At the r2SCAN+rVV10 level, an F atom (bonded to 3 Cu of the surface; one of 2 alike) of reacted NF3 (split into FN (on Cu) and 2 × F (on Cu)) on Cu(111) (clean surface) (surface coverage 1.14 nm⁻²) (remark: other products may be lower) shows a d$_{min}$(F_ads–Cu_surf) of 2.03 Å, a max. F-Cu bond length (adsorbate-substrate) of 2.10 Å and a height z (z = 0 at the top heavy atom of the adsorbate-free surface) of 1.4 Å.